First-principles data

B14CaMg in Imma was studied in r2SCAN + SOC, where its valence spin splitting equals 0.00 meV, its valence spin splitting coefficient α equals 0.00 eV Å, its conduction spin splitting equals 0.00 meV and its conduction spin splitting coefficient α equals 0.00 eV Å. Cd2F6SZn2 in Fd-3m was studied in r2SCAN + SOC, where its valence spin splitting equals 0.00 meV, its valence spin splitting coefficient α equals 0.00 eV Å, its conduction spin splitting equals 0.00 meV and its conduction spin splitting coefficient α equals 0.00 eV Å. Na2Nb2O21P6 in P6_3/m was studied in r2SCAN + SOC, where its valence spin splitting equals 0.00 meV, its valence spin splitting coefficient α equals 0.00 eV Å, its conduction spin splitting equals 0.00 meV and its conduction spin splitting coefficient α equals 0.00 eV Å. Within r2SCAN + SOC, Li2PbS2Se2Si in C2 is found to have a valence spin splitting of 22 meV, a valence spin splitting coefficient α of 0.14 eV Å and a conduction spin splitting of 810 meV. ordered Mg0.5Zn0.5O in P3m1 was studied in r2SCAN + SOC, where its valence spin splitting equals 0.00 meV and its conduction spin splitting equals 0.00 meV. C13H8BrNO3S in P-1 was studied in r2SCAN + SOC, where its valence spin splitting equals 0.00 meV, its valence spin splitting coefficient α equals 0.00 eV Å, its conduction spin splitting equals 0.00 meV and its conduction spin splitting coefficient α equals 0.00 eV Å. Within r2SCAN + SOC, F3NbO in P-42_1m is found to have a valence spin splitting of 0.00 meV and a conduction spin splitting of 0.00 meV. Br8NaPb2Sb in P2/m was studied in r2SCAN + SOC, where its valence spin splitting equals 0.00 meV, its valence spin splitting coefficient α equals 0.00 eV Å, its conduction spin splitting equals 0.00 meV and its conduction spin splitting coefficient α equals 0.00 eV Å. CsHgNaS2 in Cmme was studied in r2SCAN + SOC, where its valence spin splitting equals 0.00 meV, its valence spin splitting coefficient α equals 0.00 eV Å, its conduction spin splitting equals 0.00 meV and its conduction spin splitting coefficient α equals 0.00 eV Å. CsCuS in Cmcm was studied in r2SCAN + SOC, where its valence spin splitting equals 0.00 meV, its valence spin splitting coefficient α equals 0.00 eV Å, its conduction spin splitting equals 0.00 meV and its conduction spin splitting coefficient α equals 0.00 eV Å. Within r2SCAN + SOC, K4GeBr6 in P4/mnc is found to have a valence spin splitting of 0.00 meV, a valence spin splitting coefficient α of 0.00 eV Å, a conduction spin splitting of 0.00 meV and a conduction spin splitting coefficient α of 0.00 eV Å. Within r2SCAN + SOC, AgAuK2O4 in Amm2 is found to have a valence spin splitting of 8 meV, a valence spin splitting coefficient α of 0.15 eV Å and a conduction spin splitting of 0.00 meV. Zn2TiO4 in Imma was studied in r2SCAN + SOC, where its valence spin splitting equals 0.00 meV, its valence spin splitting coefficient α equals 0.00 eV Å, its conduction spin splitting equals 0.00 meV and its conduction spin splitting coefficient α equals 0.00 eV Å. CaF6Sn2 in C2/c was studied in r2SCAN + SOC, where its valence spin splitting equals 0.00 meV, its valence spin splitting coefficient α equals 0.00 eV Å, its conduction spin splitting equals 0.00 meV and its conduction spin splitting coefficient α equals 0.00 eV Å. CsInO4Si in Imm2 was studied in r2SCAN + SOC, where its valence spin splitting equals 0.00 meV and its conduction spin splitting equals 0.00 meV. Au2S3Si in Cmc2_1 was studied in r2SCAN + SOC, where its valence spin splitting equals 0.00 meV, its valence spin splitting coefficient α equals 0.07 eV Å and its conduction spin splitting equals 4 meV. Within r2SCAN + SOC, Na2Nb2SSe3 in P3m1 is found to have a valence spin splitting of 0.00 meV and a conduction spin splitting of 8 meV. Within r2SCAN + SOC, ClH3Rb4 in Cmmm is found to have a valence spin splitting of 0.00 meV, a valence spin splitting coefficient α of 0.00 eV Å, a conduction spin splitting of 0.00 meV and a conduction spin splitting coefficient α of 0.00 eV Å. Ag2S4ThTl2 in C2/m was studied in r2SCAN + SOC, where its valence spin splitting equals 0.00 meV, its valence spin splitting coefficient α equals 0.00 eV Å, its conduction spin splitting equals 0.00 meV and its conduction spin splitting coefficient α equals 0.00 eV Å. Within r2SCAN + SOC, GeLi2Se3 in Cc is found to have a valence spin splitting of 2 meV, a conduction spin splitting of 6 meV and a conduction spin splitting coefficient α of 0.14 eV Å. Within r2SCAN + SOC, Ca2SiO3(OH)2 in Pbca is found to have a valence spin splitting of 0.00 meV, a valence spin splitting coefficient α of 0.00 eV Å, a conduction spin splitting of 0.00 meV and a conduction spin splitting coefficient α of 0.00 eV Å. Al2BaSe4 in Cccm was studied in r2SCAN + SOC, where its valence spin splitting equals 0.00 meV, its valence spin splitting coefficient α equals 0.00 eV Å, its conduction spin splitting equals 0.00 meV and its conduction spin splitting coefficient α equals 0.00 eV Å. CdCl4CsNa in P2_1/m was studied in r2SCAN + SOC, where its valence spin splitting equals 0.00 meV, its valence spin splitting coefficient α equals 0.00 eV Å, its conduction spin splitting equals 0.00 meV and its conduction spin splitting coefficient α equals 0.00 eV Å. I3Tl in R-3m was studied in r2SCAN + SOC, where its valence spin splitting equals 0.00 meV, its valence spin splitting coefficient α equals 0.00 eV Å, its conduction spin splitting equals 0.00 meV and its conduction spin splitting coefficient α equals 0.00 eV Å. Na4Pd(PO4)2 in C2/m was studied in r2SCAN + SOC, where its valence spin splitting equals 0.00 meV, its valence spin splitting coefficient α equals 0.00 eV Å, its conduction spin splitting equals 0.00 meV and its conduction spin splitting coefficient α equals 0.00 eV Å. Within r2SCAN + SOC, NaMgGaF6 in P-31c is found to have a valence spin splitting of 0.00 meV, a valence spin splitting coefficient α of 0.00 eV Å, a conduction spin splitting of 0.00 meV and a conduction spin splitting coefficient α of 0.00 eV Å. AsPRu in P2/m was studied in r2SCAN + SOC, where its valence spin splitting equals 0.00 meV, its valence spin splitting coefficient α equals 0.00 eV Å, its conduction spin splitting equals 0.00 meV and its conduction spin splitting coefficient α equals 0.00 eV Å. Within r2SCAN + SOC, O4Ra2Th in Pbam is found to have a valence spin splitting of 0.00 meV, a valence spin splitting coefficient α of 0.00 eV Å, a conduction spin splitting of 0.00 meV and a conduction spin splitting coefficient α of 0.00 eV Å. C18H20O2 in P-1 was studied in r2SCAN + SOC, where its valence spin splitting equals 0.00 meV, its valence spin splitting coefficient α equals 0.00 eV Å, its conduction spin splitting equals 0.00 meV and its conduction spin splitting coefficient α equals 0.00 eV Å. La2HfN2S2 in I4/mmm was studied in r2SCAN + SOC, where its valence spin splitting equals 0.00 meV, its valence spin splitting coefficient α equals 0.00 eV Å, its conduction spin splitting equals 0.00 meV and its conduction spin splitting coefficient α equals 0.00 eV Å. Within r2SCAN + SOC, BrF8H2Rb in C2/m is found to have a valence spin splitting of 0.00 meV, a valence spin splitting coefficient α of 0.00 eV Å, a conduction spin splitting of 0.00 meV and a conduction spin splitting coefficient α of 0.00 eV Å. Within r2SCAN + SOC, Pb3V2O8 in R-3m is found to have a valence spin splitting of 0.00 meV, a valence spin splitting coefficient α of 0.00 eV Å, a conduction spin splitting of 0.00 meV and a conduction spin splitting coefficient α of 0.00 eV Å.